compound & case & method & remark & result \\
\hline
amorphous multicomponent oxide with In, Ga and Zn cations in a mole ratio of 10:1:1 & In atom (bonded to 5 O and 1 H; to 6 O without the defect; 2.01 Å from the defect) at an O vacancy holding one H (charge -1; as H on metal; the missing O was bonded to 3 In; nearest metals In at 2.1 Å, In at 2.2 Å, In at 2.4 Å, Ga at 2.9 Å and In at 3.5 Å) & LAK on r2SCAN geometries & such values missed their lab check, which had only other elements; a learned potential made the glass; it may ionize in a larger cell; metals trap two of the electrons, and in HSE06 such forms are almost never as stable as charge +1; includes a lasting rearrangement of the glass & ¹¹⁵In NMR quadrupolar coupling parameter C_Q 63 MHz \\
amorphous SiO$_2$ with 4.1 OH per 100 Å² of surface & H2 adsorbed on a full inhibitor layer of methanesulfonic acid (bound by MeSO3H + OH* → CH3SO3* + H2O; 3.4 per nm²), surface cell area 1.45 nm² & HSE06-D3(BJ)//r2SCAN+rVV10 & r2SCAN+rVV10 missed its lab check on layers' densities and losses; one patch of a glass that a learned potential made; the slab has a lower form & energy of molecular adsorption, with negative values meaning bound -0.12 eV \\
clean α-Al$_2$O$_3$(0001) surface & ordered monolayer of the carboxylic acid C9H18O2 (R-COOH → RCOO* + H*, R = octyl, H* on a surface anion), molecular coverage 5.11 nm⁻², 1 per periodic cell & optB88-vdW on rev-vdW-DF2 geometries & not checked against measurements & monolayer formation energy per molecule from the uncoated substrate and the vapor (negative values favorable) -3.15 eV \\
the reaction Si2H6* → SiH3SiH2* + H* on Si-terminated CoSi2(111) precovered with 16.1 Si per nm² & 1.12 nm² cell & rev-vdW-DF2 & - & stretched Si-H bond length in the TS geometry (bond breaking) 1.77 Å; TS imaginary mode frequency with a frozen slab (absolute value) 591 1/cm; net QTAIM charge on the adsorbate in the transition state -0.20 e; ZPVE correction to the forward barrier height -0.11 eV \\